Simulation summary

The etch step (*C)2(*CH)CH + O(g) → (*C)2(*CH)C• + OH(g) (O• taking H) on diamond(100)-(2×1):H, one H on each dimer atom (1.01 nm² slab cell) was studied in HSE06-D3(BJ)//r2SCAN+rVV10 (remark: this method missed its lab check on barriers; a spin crossing wasn't calculated; no saddle was found; other bonds change too; semilocal DFT tends to lower or remove radicals' barriers), where its highest overall barrier between any state and a later state, with the desorption step counted equals 1.01 eV.